Compound; lab value; Functional; Remark; Result
film of TaSi2 (10-10) (P6422) on Ca3AsN (100) (Pnma); -; r2SCAN+rVV10 with HSE06 band edges; this method failed a lab check: a barrier's change between two metals on one substrate; "electron barrier 0.57 eV; hole barrier 1.06 eV"
film of TiSb2 (112) (I4/mcm) on KInTe2 (211) (I4/mcm); -; r2SCAN+rVV10 with HSE06 band edges; this method failed a lab check: a barrier's change between two metals on one substrate; "electron barrier 0.43 eV; hole barrier 1.18 eV"
Tl on F-terminated diamond(111); -; r2SCAN with HSE06 band edges; this method failed its lab check; "electron barrier 0.26 eV; hole barrier 5.04 eV"
film of C (0001) (P63/mmc) on NaInS2 (10-14) (R-3m); -; r2SCAN+rVV10 with HSE06 band edges; this method failed a lab check: a barrier's change between two metals on one substrate; "electron barrier 1.43 eV; hole barrier 1.37 eV"
Au(111) on CeO2(110) (fluorite structure); -; r2SCAN+rVV10 with HSE06 band edges; -; electron barrier 1.50 eV
Al/GaAs (110) interface; Al on GaAs: Schottky barrier for electrons 0.8 eV (single crystal, (110) face, n-type, clean surface, internal photoemission), Schottky barrier for holes 0.63 eV (300 K, p-type, vacuum-cleaved surface, capacitance-voltage); r2SCAN with HSE06 band edges; "this method failed a lab check: a barrier's change between two contacts on one III–V crystal; this method failed a lab check: a barrier's change between two nitrides or other such compounds on Si or Ge"; "electron barrier 0.63 eV; hole barrier 0.60 eV"
a-AlTaO4 deposited on ML MoS2; -; r2SCAN with hybrid band edges; "a learned potential made the glass; this method failed its lab check"; "electron barrier 1.552 eV; hole barrier 2.721 eV"
a-Ta0.6Zr0.4O2.3 deposited on GaN; -; r2SCAN with hybrid band edges; "a learned potential made the glass; this method failed a lab check: barrier for electrons"; electron barrier 1.299 eV